First-principles data

Task: estimate the DFT-LDA result for an antiparallel bilayer of GaSe-type AlS on H-MoTe2 midway between AbA BaaB and AbA CbbC stacking (sites lettered from the bottom, anions in capitals, strained to a common lattice) (remark: not checked against measurements).
Answer: energy relative to AbA BaaB stacking 23.11 meV per unit cell, interlayer spacing between the facing atomic planes 3.399 Å and electrostatic potential step (vacuum above minus below) 43.6 mV

Task: estimate the r2SCAN+rVV10 result for an antiparallel bilayer of GaS on H-MoTe2 midway between AbA BaaB and AbA CbbC stacking (sites lettered from the bottom, anions in capitals, strained to a common lattice) (remark: not checked against measurements).
Answer: energy relative to AbA BaaB stacking 19.44 meV per unit cell, interlayer spacing between the facing atomic planes 3.541 Å and electrostatic potential step (vacuum above minus below) 32.4 mV

Q: What does optB86b-vdW give for a bilayer of GaSe-type Ga2SSe (Se-Ga-Ga-S from the bottom) on H-MoTe2 midway between AbA BaaB and AbA CbbC stacking (sites lettered from the bottom, anions in capitals, strained to a common lattice) (remark: not checked against measurements; sensitive to the choice of valence shells)?
A: The energy relative to AbA BaaB stacking is 21.98 meV per unit cell and the interlayer spacing between the facing atomic planes is 3.479 Å.